optB88-vdW predicts that Ga1 Sn1 Ti4 (P-6m2, hexagonal) has a volume of 17.4 Å³ per atom.
r2SCAN+D3(BJ) predicts that As1 Ge1 In1 S1 (P3m1, trigonal) has a hole mass (harmonic mean over directions) of 0.310 m_e.
AM05 gives Al2 Rh1 Ru2 Ti1 (Cmmm, orthorhombic) a density of states within about 0.2 eV of the Fermi level of 0.429 states/eV per atom.
SCAN+rVV10 predicts that S2 Se2 Sn1 W1 (R3m, rhombohedral) has a volume of 21.7 Å³ per atom.
rVV10 predicts that Mo1 Pt1 S2 Se2 (P-6m2, hexagonal) has a volume of 20.7 Å³ per atom.
revTPSS gives Hf1 Ni2 Si2 (I4/mmm, tetragonal) (uniaxial [001] strain of +2%) a density of states within about 0.2 eV of the Fermi level of 0.578 states/eV per atom, an energy relative to the unstrained cell of 2.696 meV/atom and a uniaxial stress, positive in tension of 3.545 GPa.
DFT (r2SCAN) predicts that Au1 K3 O2 Rb2 Te1 (Pmm2, orthorhombic) (remark: doubtful) has a hole mass (harmonic mean over directions) of 2.171 m_e.
HSE06+D3(BJ) predicts that Al1 Bi1 Se1 (P2$_1$/m, monoclinic) (uniaxial [010] strain of -1.2%) has a volume of 27.3 Å³ per atom.
GW (G0W0 from HSE06) predicts that YAsO4 (I41/a) (on the lattice of ScAsO4) has a theoretical smallest direct gap of 8.360 eV.
r2SCAN+D4 gives Ba1 F1 La1 S2 (P4/nmm, tetragonal) (biaxially strained by -1% in the (100) plane) a theoretical smallest direct gap of 0.760 eV.
optB86b-vdW gives TaCoAl5 (P4/mmm) a formation energy of -0.31 eV per atom.
DFT (PBEsol) predicts that RaMgPH (P3m1) has a theoretical band gap of 1.81 eV.